DFT results

transition state of the gas-phase protolysis Rh(cod)Cp + HBr → Rh(cod)Br + CpH, singlet path; cod: 1,5-cyclooctadiene | ωB97X-D3(BJ) | H-C distance (forming bond) 1.28 Å | H–C Mayer bond order (forming bond) 0.53
uncovered AlN(10-10), band of the antisymmetric N-C stretch of CH3 bonded to N (mixed with the rock of CH3 bonded to N; the 3rd highest in wavenumber of 3 such; 2 modes per cell) at the reacting site after the step Hf(NMe2)4 → Hf(NMe2)3* + NMe2*, supercell cross-section 0.9 nm² | HSE06-D3(BJ) (remark: not checked against measurements; this method's intensities are noisy here, and weak ones by twofold or more; the product may have lower forms) | IR intensity per cell with the field normal to the surface 0.2 km/mol
monoclinic hafnium dioxide (P2_1/c, no. 14), complex formed by Y at the Hf position and the Li interstitial, q = 0 | r²SCAN | Bader atomic charge at a single O site (distance to defect centre: 4.2 Å) -1.31 e | Bader atomic charge at a single Hf site (distance to defect centre: 4.6 Å) 2.62 e | Bader atomic charge at a single O site (distance to defect centre: 6.4 Å) -1.35 e
amorphous Al2O3 with 7.2 F/nm², ligand transfer F* + NbCl5 → Cl* + NbFCl4, which hands Cl to a top Al atom (originally bonded to 2 O and 2 F), 1.11 nm^2 surface supercell | ωB97M-V//r2SCAN+rVV10 (remark: r2SCAN+rVV10 missed its lab check on barriers; a higher saddle may lie on the way; one patch of a glass that a learned potential made; the surface is metastable, as it has a lower form) | reaction barrier with respect to the adsorbed reactant 0.66 eV | ETS − E_separated reactants -0.84 eV | reverse barrier from the adsorbed products 0.16 eV | max_(i<j) (Ej − Ei) along the reaction path, including desorption 1.42 eV
clean (110) face of GeO2 in the tetragonal rutile structure, etch step CH3F(g) → CH3 (on 1 O) + F (on 1 Ge) (CH3F breaking its C-F bond), supercell cross-section 1.07 nm² | r2SCAN+rVV10 (remark: not checked against measurements; sensitive to the slab's thickness) | reaction barrier measured from the adsorbed initial state 1.52 eV | energy of the transition state with respect to the infinitely separated reactants 0.66 eV | reverse barrier 2.69 eV
non-crystalline In-Ga oxide of metal composition In:Ga = 1:5, O atom (bonded to 1 In and 2 Ga; to 2 Ga without the defect; 3.53 Å from the defect) at an O vacancy (charge +2; the missing O was bonded to 1 In and 2 Ga; nearest metals Ga at 2.5 Å, In at 2.7 Å, In at 3.4 Å, Ga at 3.6 Å and Ga at 3.7 Å) | LAK on r2SCAN geometries (remark: such values missed their lab check; a learned potential made the glass; includes a lasting rearrangement of the glass) | ¹⁷O QCC (C_Q) 4.64 MHz
O vacancy with 2 N in place of 2 O beside it near the interface of amorphous Al2O3 on β-Ga2O3(-201), distance into β-Ga2O3 from interface 1: 1.1 Å | TASK (remark: one site in one model; the defect moves or rebonds away from this site; includes a wider rearrangement of the stack; a broken-symmetry spin state; the same calculation in HSE06 missed its lab check) | (+2/+1) CTL referenced to the VBM of β-Ga2O3 1.23 eV
Sn in place of one Si atom 5.1 Å below the Si-terminated C49-TiSi2(021) surface, axes a < c < b | rev-vdW-DF2 (remark: this method missed its lab check on pure metals; the real surface would probably be partly covered by its own adatoms) | formation energy of substitutional Sn on the Si site (relative to bulk solid α-Sn and Si) 1.25 eV
bare rhodium (111) substrate, band of the rock of CH3 bonded to Al and Rh (the higher in wavenumber of 2 such; one mode per cell) at the reacting site before the step Cl* + AlMe2* → AlMe2Cl (earlier: AlMe2Cl monomer dissociates at its bond to Cl), supercell cross-section 1.0 nm² | GGA-PBEsol (remark: not checked against measurements) | IR intensity per cell with the field normal to the surface 0.0 km/mol
a Si dangling bond (backed by two Si and one O) near the interface of SiO2 on Si(001), 1.2 Å into the Si from interface 1, total charge +1, reaction: Si-H + H in a bond of the channel → bare Si + H2 | HSE06 + transition-state theory with a kT/h prefactor (remark: one path at one site in one model; this method missed its lab check) | zero-point-corrected log10 of the reverse reaction rate in s⁻¹ at 125 °C 3.2 | zero-point-corrected log10 of the reverse reaction rate in s⁻¹ at 400 °C 7.4
α-cristobalite SiO2(101) surface with 4.9 single silanol groups per nm², band of the symmetric Ru-C stretch of CH bonded to two C and Ru (one mode per cell) at the reacting site before the step O-Ru(C5H5)* + H2O → O-Ru(OH)* + CpH (earlier: RuCp2 binds at O-H and loses Cp as CpH), supercell cross-section 1.6 nm² | GGA-PBEsol (remark: such values missed their lab check in r2SCAN+rVV10; less sure, as it couples to atoms that were held) | wave number (harmonic) 439 cm^-1
bismuth oxyselenide (Bi2O2Se) (I4/mmm, no. 139), decohesion between adjacent (101) planes, anti-ThCr2Si2-type structure | r²SCAN (remark: this method missed its lab check; leaves out plastic flow and lattice trapping) | minimum Griffith mode-I fracture toughness over crack-front directions 0.256 MPa m^0.5 | Griffith fracture toughness K_Ic (max. over crack front orientations) 0.323 MPa m^0.5